Simulation summary

PBEsol predicts that the strontium mercury silicide SrHgSi (space group P6$_3$/mmc, No. 194) (+1.6% uniaxial strain along [0001]) has a strain energy per atom of 1.086 meV per atom.
SOGGA predicts that the scandium silver silicide ScAg$_5$Si (space group P4/mmm, No. 123) (on the lattice of ScPt5Si) has a density of electronic states g(E) within roughly 0.2 eV on either side of the Fermi level of 0.546 states/eV per atom.
HISS+SOC predicts that W$_2$Mo$_2$S$_7$Se (space group P3m1, No. 156) has a calculated band-gap energy of 1.08 eV.
MACE-MPA-0 (machine-learned potential) predicts that cubic antiperovskite Mn$_3$CuN (remark: not the ground state; without LO-TO splitting) has a highest optical phonon frequency at Γ of 645 cm-1.